Calculated properties

MnCu2Ge (P4/mmm) by r2SCAN -> plasma frequency 4.75 eV, rms Fermi velocity ⟨v_F²⟩^(1/2) 6.34 ×10⁵ m/s, ρ·λ 14.7 ×10⁻¹⁶ Ω m², smallest intraband plasma frequency 4.26 eV, maximum plasma energy ħω_p 5.62 eV, figure of merit ρλ along the optimal transport axis 10.8 ×10⁻¹⁶ Ω m²
IrRhCa2Ge2 (Ibam) by r2SCAN -> D(E_F) with spin-orbit interaction 0.48 per eV per atom